| compound | space group | case | method | remark | formation energy E_f [eV] |
|---|---|---|---|---|---|
| Zr2Pt3Se10 | P-3m1 | neutral Zr vacancy, 45-atom cell, from the pure elements | r2SCAN | doubtful: it includes the strain energy of another functional's geometry | 7.5 |
| AlPd4Ti3 | Pmma, No. 51 | point defect Ti_Al⁰, 32-atom cell, μi = μi(pure element) | r²SCAN+rVV10 | doubtful: it includes the strain energy of another functional's geometry | 0.5 |